DFT results

When LiAg3Cl4 [C2/m] (biaxially strained by +1.5% in the (001) plane) is calculated with DFT (PBE), the mean electron mass is 0.31 electron masses.
When GaAl2Sb3 [Imm2] ([010] axis strained uniaxially by +1%) is calculated with AM05, the mean electron mass is 0.05 electron masses.
We ran DFT-LDA on BN [P6_3/mmc] and found that its mean electron mass is 0.50 electron masses.
We ran PBE+D3(BJ) on CdSnO3 [R32] (remark: doubtful: the gap is so narrow that the bands may be inverted) and found that its mean electron mass is 0.13 electron masses.
We ran r2SCAN meta-GGA on BaMoS4 [I41/a] (-3% uniaxial strain along [001]) (remark: doubtful: the result may have an error that comes from the set-up or the analysis) and found that its mean electron mass is 1.06 electron masses.
We ran mBJ on ZrGeSi2O8 [Pm] and found that its mean electron mass is 0.87 electron masses.
When ZnGeO2 [Cmc21] is calculated with DFT-LDA, the mean electron mass is 0.35 electron masses.
We ran DFT (PBE) on Pb2GaNbO6 [P4/mmm] (remark: doubtful) and found that its mean electron mass is 0.40 electron masses.
When ScInSe2Te [R3m] is calculated with PBE+D3(BJ) (remark: doubtful: the gap is so narrow that the bands may be inverted), the mean electron mass is 0.40 electron masses.
When B4N3P [Cm] (-1.5% biaxial strain in the (001) plane) is calculated with DFT (PBE), the mean electron mass is 0.43 electron masses.
We ran DFT (PBE) on Ca3AsSb [Pmm2] (+2% biaxial strain in the (001) plane) (remark: doubtful) and found that its mean electron mass is 0.30 electron masses.
When Ge3Si3N8 [R3] is calculated with revPBE, the mean electron mass is 0.39 electron masses.
We ran PBE+D3(BJ) on WMo3S8 [P-6m2] and found that its mean electron mass is 0.59 electron masses.
We ran DFT-LDA on WMoO6 [P4cc] (-0.5% biaxial strain in the (001) plane) (remark: doubtful: the result may have an error that comes from the set-up or the analysis) and found that its mean electron mass is 0.24 electron masses.
We ran DFT (PBE) on Cs3As5O9 [P31m] and found that its mean electron mass is 0.63 electron masses.
When PbCdSe2 [R3m] is calculated with r2SCAN meta-GGA (remark: doubtful), the mean electron mass is 0.26 electron masses.
We ran DFT-LDA on Hg2HfSe4 [I-4] (remark: doubtful) and found that its mean electron mass is 0.52 electron masses.
We ran DFT (PBE) on Cu2InAlSe4 [P-3m1] (+0.75% uniaxial strain along [11-20]) and found that its mean electron mass is 0.13 electron masses.
When trigonal LiNbO3 (biaxially strained by +1.5% in the (0001) plane) is calculated with DFT (PBE) (remark: doubtful), the mean electron mass is 1.12 electron masses.
When Y2TeO6 [R-3] (in the unit cell of La2TeO6) is calculated with DFT (PBEsol), the mean electron mass is 0.65 electron masses.
We ran r2SCAN+rVV10 on HfSiO4 [P-6m2] and found that its mean electron mass is 0.65 electron masses.
We ran TPSS on ScAl3N4 [P3m1] (at a pressure of 4 GPa) and found that its mean electron mass is 0.94 electron masses.
We ran DFT (PBE) on Ba2InNbO6 [P4/mmm] (biaxially strained by -0.5% in the (001) plane) (remark: doubtful: the gap is so narrow that the bands may be inverted) and found that its mean electron mass is 0.46 electron masses.
When TlCu7O4 [C2/m] is calculated with PBE+D3(BJ), the mean electron mass is 0.16 electron masses.
When Ba2ScNbO6 [P4/mmm] ([110] axis strained uniaxially by +3%) is calculated with r2SCAN meta-GGA (remark: doubtful), the mean electron mass is 0.48 electron masses.
When HfSiC2 [P6_3mc] is calculated with DFT (PBE), the mean electron mass is 0.51 electron masses.
We ran DFT-LDA on willemite-II Si3N4 [I-43d] (+2.25% shear strain between [001] and [110]) (remark: doubtful) and found that its mean electron mass is 0.62 electron masses. Measurements on Si3N4 (amorphous) find an electron mass of 0.5 m_e (film, approximate value).
When MgCdSn2O6 [R3] is calculated with DFT (PBEsol), the mean electron mass is 0.22 electron masses.
When AlB5N6 [Amm2] is calculated with GFN1-xTB (tight binding) (remark: doubtful: it relaxed to a cell whose proportions differ from the given one's by over 8%), the mean electron mass is 1.12 electron masses.
When MgZn3O4 [Pmm2] ([100] axis strained uniaxially by +0.8%) is calculated with PBE+U, the mean electron mass is 0.25 electron masses.
When Al4Te2SeS [P3m1] is calculated with PBE+D3(BJ), the mean electron mass is 0.54 electron masses.
We ran mBJ on Mg3Y2As4 [P-43m] (+1.5% biaxial strain in the (001) plane, other dimensions held) and found that its mean electron mass is 0.53 electron masses.